| formula | system | theory | remark | result |
|---|---|---|---|---|
| amorphous ternary oxide containing gallium and zinc in a mole ratio of 1 to 2 | Zn atom (neighbours O at 1.93, 1.95 and 1.96 Å; H at 1.68 Å; nearest metal Zn at 2.89 Å; 1.68 Å from the defect) at interstitial H (charge 0; as H on metal; nearest metals Zn at 1.7 Å, Zn at 1.9 Å, Ga at 2.9 Å, Zn at 3.6 Å and Ga at 3.7 Å) | LAK on r2SCAN geometries | a learned potential made the glass; the structure isn't a minimum in HSE06; this form is never the stable one in HSE06 | spin-up minus spin-down s-electron count in the atomic PAW sphere -0.012 electrons; α minus β p-electron population in the atom's PAW sphere 0.014 electrons; d spin density integrated over the atom's PAW sphere 0.089 electrons |
| loss of one H atom from adsorbed AlH3 to the Al/Sc-terminated Al3Sc(111) surface, leaving AlH2* and H* | - | harmonic transition-state theory on RPBE//rev-vdW-DF2 | - | 200 °C forward rate constant, log10(k/s⁻¹) 13.0; 300 °C forward rate constant, log10(k/s⁻¹) 13.0; 400 °C forward rate constant, log10(k/s⁻¹) 13.0; common logarithm of the rate constant of the back reaction in s⁻¹ per site, at 300 °C and unit coverages 9.9; log10 of the reaction probability per incident gas molecule at 300 °C 0.0 |
| α-cristobalite SiO2(101) with 4.9 single silanols per nm² | band of the bend of NH bonded to Hf and N (mixed with the twist of NH2 bonded to Hf and N; the higher in wavenumber of 2 such; one mode per cell) at the reacting site after the step O-HfCl3* + N2H4 → O-HfCl2(NHNH2)* + HCl (earlier: HfCl4 binds at O-H and loses Cl as HCl), 1.6 nm² cell | r2SCAN+rVV10 | such values missed their lab check in r2SCAN+rVV10; the product may have lower forms | harmonic frequency 1349 cm-1; harmonic wavenumber after deuteration (H → D) 1032 cm-1 |
| monoclinic (P21/c) HfO2 with Sc on 18.8% of the cation sites and compensating vacancies on 4.69% of the O sites | stress-free, one quasi-random Hf26Sc6O61 cell | HSE06 hybrid DFT | not checked against measurements | orientationally averaged ε∞ 4.14 |
| amorphous 3:1:1 indium-gallium-zinc oxide | O atom (bonded to 3 In and 1 Ga; 3.33 Å from the defect) at an O vacancy holding one H (charge -1; as H on metal; the missing O was bonded to 2 In and 2 Zn; nearest metals Ga at 1.6 Å, In at 1.6 Å, Zn at 2.1 Å, Ga at 3.2 Å and Zn at 3.4 Å) | LAK on r2SCAN geometries | such values missed their lab check; a learned potential made the glass; it may ionize in a larger cell; metals trap two of the electrons, and in HSE06 such forms are almost never as stable as charge +1 | ¹⁷O quadrupole coupling C_Q (eQV_zz/h) -2.68 MHz |
| S at the Ge site of monolayer GeS in its puckered, phosphorene-type phase (free-standing) | - | dielectric-dependent range-separated hybrid r2SCAN | one charge is never the lowest in HSE06 (negative U); an unsure charge correction; such values missed their lab check | (−/2−) double acceptor level above the valence band 2.08 eV; (−/2−) double acceptor level below the conduction band 1.38 eV; CTL (-1/-2) w.r.t. vacuum -4.06 eV |
| CH3Cl* ⟶ CH3* + Cl* at the Si-terminated (011) facet of IrSi (lattice constants b < a < c) | - | rev-vdW-DF2 | not checked against measurements | reaction energy at infinite separation of the adsorbed species -1.98 eV |
| O_i defect in amorphous In-Ga oxide, cation ratio In:Ga = 3:1 | at a site where it rests at charge 0 as a peroxide ion, with O bonded to In at 2.11 Å, In at 2.13 Å, and O bonded to In at 2.12 Å, Ga at 2.14 Å | DD-PBE0 | a learned potential made the glass; not checked against measurements, and a related check on crystals missed; a single hole may be bound too weakly; one site in one model | (−/2−) double acceptor level below the conduction band 1.53 eV; (−/2−) double acceptor level above the valence band 1.46 eV |